DFT results

According to DD-PBE0 on HSE06 geometries, a Zr_Al-S_N pair in wurtzite aluminum nitride (charge 0, spin 1, about C3v symmetry, nucleus: Al with 4 N at 1.83 to 1.91 Å, 3.2 Å from the atom with the most spin, mean of 6 alike) (remark: the sign means little, as η is near 1) has an aluminum-27 nuclear quadrupole coupling eQV_zz/h of -3.84 MHz.

According to PBEsol on HSE06 geometries, the point defect Mg_Al in theta-alumina (charge 0, spin 1/2, on the Al site with 6 O at a mean 1.93 Å, about C1 symmetry, nucleus: Al with 6 O at 1.87 to 1.96 Å, 1.96 Å from the atom with the most spin) (remark: HSE06, which gave the structure, may spread the hole too far) has an aluminum-27 nuclear quadrupole coupling eQV_zz/h of 2.89 MHz and a ∫(ρ↑ − ρ↓) dV over the atom's Voronoi cell of -0.004 electrons.